DFT results

cubic CLiSc [F$\bar{4}$3m, no. 216]; DFT (LDA); calculated band-gap energy 0.92 eV
trigonal As$_{2}$Se$_{3}$ [P$\bar{3}$m1, no. 164]; HSE06+D3(BJ); calculated band-gap energy 0.78 eV [experiment: As2Se3 (amorphous): optical gap 1.76 eV (300 K, liquid quenched)]
rhombohedral As$_{2}$B$_{5}$Bi$_{2}$Sb [R3m, no. 160]; DFT-HSE06; calculated band-gap energy 0.95 eV
Na2AcYS4 [P2/m], at 3 GPa; M06-SX; calculated band-gap energy 3.51 eV
ScInS2 [R3m], -3.6% biaxial strain in the (0001) plane; DFT-PBEsol; calculated band-gap energy 0.00 eV
monoclinic NbSe$_{4}$Ti [P2/m, no. 10]; vdW-DF3-opt2; calculated band-gap energy 0.00 eV
BeAg2TiSe4 [No. 121], constrained to the BeAg2TiS4 lattice; DFT-HSE06; calculated band-gap energy 1.57 eV
BaMgAu2Al2 [P-3m1]; DFT-HSE06; calculated band-gap energy 0.00 eV